First-principles data

[EAM (force field)] CuNi2Co (P4mm) (remark: without LO-TO splitting): highest optical phonon frequency at Γ = 312 cm⁻¹
[GGA-PBEsol] In3PAsSb (Imm2) (remark: without LO-TO splitting): highest optical phonon frequency at Γ = 284 cm⁻¹
[PET-MAD-S 1.6 (machine-learned potential)] ZrTiSi2 (P21/m) (remark: without LO-TO splitting): highest optical phonon frequency at Γ = 422 cm⁻¹
[PET-MAD-S 1.6 (machine-learned potential)] InScN2 (Pmmn) (remark: without LO-TO splitting): highest optical phonon frequency at Γ = 594 cm⁻¹